{"compound": "BeMg4S5", "space_group": "I-4m2", "method": "r²SCAN", "static dielectric constant": 7.0}
{"compound": "BaGeF4", "space_group": "Amm2", "method": "r²SCAN", "static dielectric constant": 9.8}
{"compound": "Rb2BaThSe4", "space_group": "P2/m", "method": "PBEsol", "static dielectric constant": 12.2}
{"compound": "Na3SbS2Se2", "space_group": "Fmm2", "method": "PBEsol", "remark": "doubtful", "static dielectric constant": 12.8}
{"compound": "Ruddlesden-Popper K3Zn2F7", "system": "+0.8% biaxial strain in the (100) plane", "method": "PBEsol", "static dielectric constant": 9.2}
{"compound": "Na2AgNbO4", "space_group": "I-42m", "method": "r²SCAN", "static dielectric constant": 6.0}
{"compound": "famatinite-type InGa3N4", "method": "r²SCAN", "static dielectric constant": 10.9}
{"compound": "YFCl2", "space_group": "C2/c", "method": "PBEsol", "static dielectric constant": 10.5}
{"compound": "Cu2MgSiO4", "space_group": "C2/m", "method": "PBEsol", "static dielectric constant": 9.9}
{"compound": "Al3BN4", "space_group": "P-43m", "system": "+0.5% biaxial strain in the (110) plane", "method": "r2SCAN+D4", "static dielectric constant": 9.8}
{"compound": "KNa2ZnH5", "space_group": "Immm", "method": "PBEsol", "static dielectric constant": 14.2}
{"compound": "HgGaAlS3Se", "space_group": "P1", "system": "-1% biaxial strain in the (010) plane", "method": "r²SCAN", "static dielectric constant": 10.9}
{"compound": "KAuS2", "space_group": "Pmmm", "method": "PBEsol", "remark": "doubtful", "static dielectric constant": 10.0}
{"compound": "Ca3SnF2", "space_group": "Cmcm", "method": "r2SCAN+D3(BJ)", "remark": "doubtful", "static dielectric constant": 20.9}
{"compound": "rhombohedral perovskite LaAlO3", "system": "-4.5% biaxial strain in the (0001) plane", "method": "r2SCAN+D3(BJ)-ATM", "static dielectric constant": 22.7, "measured": "unstrained LaAlO3 (rhombohedral perovskite, R-3c): static permittivity 23 (298 K)"}
{"compound": "CsK4Cl5", "space_group": "Immm", "system": "on the lattice of CsRb4Cl5", "method": "r²SCAN", "static dielectric constant": 8.6}
{"compound": "Sc3In3Ga2N8", "space_group": "P2/m", "method": "PBEsol", "static dielectric constant": 71.6}
{"compound": "ilmenite CdSnO3", "space_group": "R-3", "system": "-1.5% uniaxial strain along [11-20]", "method": "r²SCAN", "static dielectric constant": 11.5}
{"compound": "InAl4P5", "space_group": "Imm2", "system": "+2.25% shear strain between [100] and [001]", "method": "r²SCAN", "static dielectric constant": 10.1}
{"compound": "SrCa5P3At3", "space_group": "Cm", "system": "at 3 GPa", "method": "r²SCAN", "static dielectric constant": 10.6}
{"compound": "MgZn2O3", "space_group": "Cmc21", "method": "r²SCAN", "static dielectric constant": 7.6}
{"compound": "SrSnSO6", "space_group": "P312", "method": "r²SCAN", "static dielectric constant": 10.4}
{"compound": "KAlS2", "space_group": "P-4m2", "method": "PBEsol", "static dielectric constant": 6.7}
{"compound": "RbCsPtC2", "space_group": "P3m1", "method": "PBEsol", "remark": "doubtful", "static dielectric constant": 14.4}